First-principles data

[r²SCAN+rVV10] cubic Na3SbTe3 (P213): shear modulus = 9.7 GPa, E-modulus = 24.8 GPa, Poisson's ratio σ = 0.28, crystal density = 4.40 g/cm3, bulk modulus = 18.5 GPa, universal anisotropy factor AU = 0.00
[r²SCAN+rVV10] monoclinic ordered Hf0.5Zr0.5Se2 (C2/m): shear modulus = 17.5 GPa, E-modulus = 44.6 GPa, Poisson's ratio σ = 0.27, crystal density = 6.21 g/cm3, bulk modulus = 26.6 GPa, universal anisotropy factor AU = 10
[r²SCAN+rVV10] hexagonal cadmium(II) telluride (P63/m): shear modulus = 6.5 GPa, E-modulus = 18.2 GPa, Poisson's ratio σ = 0.40, crystal density = 4.70 g/cm3, bulk modulus = 29.7 GPa, universal anisotropy factor AU = 0.24 [measured: CdTe (F-43m): shear modulus = 14 GPa (polycrystal, 298 K), Young's modulus = 36.5 GPa (polycrystal, 298 K, hot-pressed Irtran), density = 5.84 g/cm³, bulk modulus = 42.1 GPa; CdTe (zincblende, F-43m): Poisson's ratio = 0.41]
[r²SCAN] hexagonal La2Mg17 (P63/mmc): shear modulus = 30.5 GPa, E-modulus = 73.1 GPa, Poisson's ratio σ = 0.20, crystal density = 2.44 g/cm3, bulk modulus = 40.1 GPa, universal anisotropy factor AU = 0.04
[r²SCAN] orthorhombic CuAlHfS4 (Imma): shear modulus = 42.4 GPa, E-modulus = 110 GPa, Poisson's ratio σ = 0.30, crystal density = 5.01 g/cm3, bulk modulus = 91.9 GPa, universal anisotropy factor AU = 0.60
[r²SCAN+rVV10] monoclinic Rb2CeAg2Se4 (C2/m): shear modulus = 18.6 GPa, E-modulus = 47.4 GPa, Poisson's ratio σ = 0.28, crystal density = 5.56 g/cm3, bulk modulus = 35.1 GPa, universal anisotropy factor AU = 0.28
[r²SCAN] HfZrNi2 (Amm2): shear modulus = 40.3 GPa, E-modulus = 111 GPa, Poisson's ratio σ = 0.38, crystal density = 9.89 g/cm3, bulk modulus = 154 GPa, universal anisotropy factor AU = 6.1
[r²SCAN+rVV10] orthorhombic Ba3Pd4Sb4 (Pmmm): shear modulus = 28.6 GPa, E-modulus = 75.0 GPa, Poisson's ratio σ = 0.31, crystal density = 7.40 g/cm3, bulk modulus = 64.8 GPa, universal anisotropy factor AU = 0.27
[r²SCAN] tetragonal CaCo2C2 (I4/mmm): shear modulus = 79.8 GPa, E-modulus = 204 GPa, Poisson's ratio σ = 0.28, crystal density = 5.33 g/cm3, bulk modulus = 145 GPa, universal anisotropy factor AU = 3.2
[r²SCAN] orthorhombic Er2Al (Pnma): shear modulus = 34.3 GPa, E-modulus = 86.5 GPa, Poisson's ratio σ = 0.26, crystal density = 7.90 g/cm3, bulk modulus = 60.1 GPa, universal anisotropy factor AU = 0.47 [measured: density = 8.062 g/cm³ (X-ray density)]
[r²SCAN] tetragonal Sr10Si6F (I-42m): shear modulus = 25.5 GPa, E-modulus = 61.8 GPa, Poisson's ratio σ = 0.21, crystal density = 3.45 g/cm3, bulk modulus = 35.2 GPa, universal anisotropy factor AU = 0.23
[r²SCAN+rVV10] C13H16AgBrN2 (P-1): shear modulus = 4.3 GPa, E-modulus = 11.4 GPa, Poisson's ratio σ = 0.31, crystal density = 1.93 g/cm3, bulk modulus = 9.0 GPa, universal anisotropy factor AU = 3.3
[r²SCAN] orthorhombic Sr2ErCu2GaO7 (Ima2): shear modulus = 63.9 GPa, E-modulus = 163 GPa, Poisson's ratio σ = 0.27, crystal density = 6.49 g/cm3, bulk modulus = 118 GPa, universal anisotropy factor AU = 0.29
[r²SCAN] hexagonal V4GaAsN2 (P-6m2): shear modulus = 96.7 GPa, E-modulus = 240 GPa, Poisson's ratio σ = 0.24, crystal density = 6.60 g/cm3, bulk modulus = 153 GPa, universal anisotropy factor AU = 0.13
[r²SCAN] cubic Pt3In8Ga (Pm-3m): shear modulus = 31.9 GPa, E-modulus = 85.3 GPa, Poisson's ratio σ = 0.34, crystal density = 9.75 g/cm3, bulk modulus = 88.7 GPa, universal anisotropy factor AU = 0.03
[r²SCAN+rVV10] hexagonal Ca3N (P63/mcm): shear modulus = 14.2 GPa, E-modulus = 36.4 GPa, Poisson's ratio σ = 0.28, crystal density = 1.91 g/cm3, bulk modulus = 26.1 GPa, universal anisotropy factor AU = 4.0
[r²SCAN] BaAuAl2Sn (I4mm): shear modulus = 33.5 GPa, E-modulus = 85.0 GPa, Poisson's ratio σ = 0.27, crystal density = 6.87 g/cm3, bulk modulus = 61.1 GPa, universal anisotropy factor AU = 0.36
[r²SCAN+rVV10] La2YBi3 (P-3m1): shear modulus = 32.1 GPa, E-modulus = 80.6 GPa, Poisson's ratio σ = 0.26, crystal density = 7.95 g/cm3, bulk modulus = 55.3 GPa, universal anisotropy factor AU = 1.5
[r²SCAN] tetragonal Ag4AuO4 (I4/m): shear modulus = 15.3 GPa, E-modulus = 43.6 GPa, Poisson's ratio σ = 0.42, crystal density = 9.36 g/cm3, bulk modulus = 85.2 GPa, universal anisotropy factor AU = 3.2
[r²SCAN] orthorhombic Fe6Pd5Pt (Immm): shear modulus = 75.9 GPa, E-modulus = 200 GPa, Poisson's ratio σ = 0.32, crystal density = 10.7 g/cm3, bulk modulus = 185 GPa, universal anisotropy factor AU = 0.93
[r²SCAN] rhombohedral Gd2Zn17 (R-3m): shear modulus = 62.9 GPa, E-modulus = 154 GPa, Poisson's ratio σ = 0.23, crystal density = 8.01 g/cm3, bulk modulus = 94.1 GPa, universal anisotropy factor AU = 0.03
[r²SCAN+U] monoclinic CeH2CP2O6 (C2/m): shear modulus = 28.8 GPa, E-modulus = 71.8 GPa, Poisson's ratio σ = 0.25, crystal density = 3.65 g/cm3, bulk modulus = 44.9 GPa, universal anisotropy factor AU = 0.84
[r²SCAN+rVV10] orthorhombic Y4SnTe3 (Cmmm): shear modulus = 36.4 GPa, E-modulus = 91.6 GPa, Poisson's ratio σ = 0.26, crystal density = 6.06 g/cm3, bulk modulus = 63.4 GPa, universal anisotropy factor AU = 1.7
[r²SCAN+rVV10] La2SnTe (R-3m): shear modulus = 27.8 GPa, E-modulus = 70.5 GPa, Poisson's ratio σ = 0.27, crystal density = 6.21 g/cm3, bulk modulus = 51.1 GPa, universal anisotropy factor AU = 2.0